Au (Fm-3m), P interstitial defect (P<sub>i</sub>) | DFT (r2SCAN) (remark: not checked against measurements; may not be converged with the cell's size) | formation energy relative to the most stable P site: 0.72 eV
CoSi<sub>2</sub> (Fm-3m), P atom occupying a Si lattice site (P<sub>Si</sub>) | DFT (r2SCAN) (remark: not checked against measurements) | defect formation energy relative to the lowest-energy P site at the Co-rich limit where a native defect becomes spontaneous: 0.00 eV | defect formation energy relative to the lowest-energy P site at the Si-rich limit where a native defect becomes spontaneous: 0.39 eV | formation energy relative to the most stable P site, at the midpoint of the chemical potential range: 0.00 eV